Computed values

When Nb5B6 in Cmmm ((010) top surface, current in that plane and perpendicular to [100], single crystal with fully diffuse surfaces, with the a axis shorter than b) is calculated with r2SCAN + a Boltzmann size-effect model (remark: not checked against measurements; its bulk resistivity comes from a calculation that missed its lab check), the thin-film resistivity at 295 K (5 nm thick) is 24.6 μΩ cm, the thin-film resistivity at 295 K (10 nm thick) is 19.5 μΩ cm and the thin-film resistivity at 295 K (20 nm thick) is 16.5 μΩ cm. When CaNiIn4 in No. 63 ((001)-oriented single crystal, current in the (001) plane at 90° to [100], completely diffuse boundary scattering at the surfaces) is calculated with r2SCAN + a Boltzmann size-effect model (remark: not checked against measurements; its bulk resistivity comes from a calculation that missed its lab check), the thin-film resistivity at 295 K (5 nm thick) is 36.4 μΩ cm, the thin-film resistivity at 295 K (10 nm thick) is 29.5 μΩ cm and the thin-film resistivity at 295 K (20 nm thick) is 25.3 μΩ cm.